Within PBE+U, monoclinic Rb₂V₂OF₁₀ (P2/c, monoclinic) is found to have a largest on-site spin moment of 0.000 Bohr magnetons. Within r2SCAN meta-GGA, a free-standing 2D crystal of VFeI₆ is found to have a largest on-site spin moment of 3.688 Bohr magnetons.